Simulation summary

formula; space group; case; theory; remark; result
tetragonal potassium tetrafluoroargentate(III); I4/mcm, #140; substitutional Hg impurity at the Ag site (HgAg), 1 of 4 replaced; HSE06; doubtful: two programs disagree under PBEsol; mean distance between the dopant and its 4 nearest neighbours 2.026 Å
AgBC4N4; P-43m; Te substituting for B, 1 in 4; HSE06; -; "mean distance between the dopant and its 4 nearest neighbours 2.234 Å; atomic volume change ΔΩ/Ω0 3.822 %"
CaPS3; -; C substituting for P in a sheet, 1 in 6; HSE06; doubtful: the cell's symmetry or starting geometry may have kept it from a lower structure; mean distance between the dopant and its 4 nearest neighbours 1.811 Å
fergusonite yttrium tantalate; C2/c, #15; substitutional Cu impurity at the Ta site (CuTa), 12.5% Cu-doped; r²SCAN; doubtful: the cell's symmetry or starting geometry may have kept it from a lower structure; mean distance between the dopant and its 4 nearest neighbours 1.897 Å
monoclinic MgAg2SiSSe3; Cm, #8; substitutional Hg impurity at the Ag site (HgAg), 1 of 8 replaced; r²SCAN; doubtful: a label or description may not fit the structure that was computed; mean distance between the dopant and its 4 nearest neighbours 2.812 Å
orthorhombic tellurium dioxide; P212121, #19; substitutional Ni impurity at the Te site (NiTe), 25% Ni-doped; r²SCAN; -; "mean distance between the dopant and its 4 nearest neighbours 2.025 Å; atomic volume change ΔΩ/Ω0 -18.26 %"
Al8C3N4; R-3m; Br substituting for N (site 2 of 2), 25% Br; r²SCAN; -; "mean distance between the dopant and its 4 nearest neighbours 2.733 Å; atomic volume change ΔΩ/Ω0 17.57 %"
orthorhombic Be3ZnS2Se2; Cmm2, #35; substitutional Br impurity at the S site (BrS), 1 of 8 replaced; r²SCAN; doubtful: the k-mesh, or the interpolation on it, may be too coarse; mean distance between the dopant and its 4 nearest neighbours 2.534 Å
antifluorite dimagnesium carbide; -; substitutional Se impurity at the Mg site (SeMg), 1 of 32 replaced; r²SCAN; doubtful: a label or description may not fit the structure that was computed; mean distance between the dopant and its 4 nearest neighbours 2.358 Å
cinnabar-type cadmium telluride; P3121, #152; substitutional Bi impurity at the Cd site (BiCd), 1 of 12 replaced; r²SCAN; -; mean distance between the dopant and its 4 nearest neighbours 3.099 Å
tetragonal SrCaCu2F8; I-4, #82; substitutional Cr impurity at the Cu site (CrCu) (site 2 of 2), 1 of 8 replaced; r²SCAN; -; "mean distance between the dopant and its 4 nearest neighbours 1.925 Å; atomic volume change ΔΩ/Ω0 0.444 %"
monoclinic ordered Ge0.4375Si0.5625; Cm, #8; substitutional As impurity at the Si site (AsSi) (site 9 of 9), 1 of 27 replaced; r²SCAN; -; "mean distance between the dopant and its 4 nearest neighbours 2.470 Å; atomic volume change ΔΩ/Ω0 0.173 %"
wurtzite-stannite copper zinc silicon selenide; -; substitutional Sb impurity at the Cu site (SbCu), 1 of 8 replaced; r²SCAN; doubtful: the cells may differ in a second way, such as a distortion that only some of them made, so their differences needn't come from the stated change; mean distance between the dopant and its 4 nearest neighbours 2.715 Å
trigonal MgZn3S2Te2; P3m1, #156; substitutional Al impurity at the Mg site (AlMg) (next to 3 S and 1 Te), 1 of 6 replaced; r²SCAN; doubtful: the k-mesh, or the interpolation on it, may be too coarse; mean distance between the dopant and its 4 nearest neighbours 2.436 Å
CuAuO2; I4122; Ge substituting for Au, 1 in 8; r²SCAN; -; "mean distance between the dopant and its 4 nearest neighbours 1.783 Å; atomic volume change ΔΩ/Ω0 -0.552 %"
β-aluminum titanate; Cmcm, #63; substitutional Ge impurity at the O site (GeO) (next to 3 Al and 1 Ti), 1 of 30 replaced; HSE06; -; "mean distance between the dopant and its 4 nearest neighbours 2.416 Å; atomic volume change ΔΩ/Ω0 8.184 %"
tetragonal MgHgSi2As4; I-4, #82; substitutional Sb impurity at the Si site (SbSi) (site 2 of 2), 1 of 16 replaced; r²SCAN; doubtful: the k-mesh, or the interpolation on it, may be too coarse; mean distance between the dopant and its 4 nearest neighbours 2.636 Å
CuBS2; I-42d; Se substituting for B, 1 in 10; r²SCAN; doubtful: a label or description may not fit the structure that was computed; mean distance between the dopant and its 4 nearest neighbours 2.473 Å
orthorhombic PbCd3SSe3; Pmm2, #25; substitutional Sb impurity at the Pb site (SbPb), 1 of 4 replaced; r²SCAN; -; "mean distance between the dopant and its 4 nearest neighbours 2.989 Å; atomic volume change ΔΩ/Ω0 -2.733 %"
rhombohedral La3BiO6; R-3, #148; substitutional P impurity at the O site (PO) (site 2 of 2), 1 of 24 replaced; HSE06; -; "mean distance between the dopant and its 4 nearest neighbours 2.950 Å; atomic volume change ΔΩ/Ω0 1.327 %"
orthorhombic ordered Ga0.5Al0.5Sb; Pca21, #29; substitutional Sn impurity at the Ga site (SnGa), 1 of 8 replaced; r²SCAN; doubtful: the cells may differ in a second way, such as a distortion that only some of them made, so their differences needn't come from the stated change; mean distance between the dopant and its 4 nearest neighbours 2.919 Å
kesterite Cu2ZnGeS4; I-4; Te substituting for Cu (site 2 of 2), 1 in 8; r²SCAN; doubtful: a label or description may not fit the structure that was computed; mean distance between the dopant and its 4 nearest neighbours 2.709 Å
ceria (CeO2); Fm-3m; Ge substituting for O, 12.5% Ge; PBEsol; -; "mean distance between the dopant and its 4 nearest neighbours 2.594 Å; atomic volume change ΔΩ/Ω0 14.77 %"
scheelite-type yttrium orthovanadate; I41/a, #88; substitutional Ni impurity at the vanadium site (Ni_V), 25% Ni-doped; HSE06; doubtful: the cells may be in different spin or electronic states, so their differences needn't come from the stated change; "mean distance between the dopant and its 4 nearest neighbours 1.789 Å; atomic volume change ΔΩ/Ω0 1.176 %"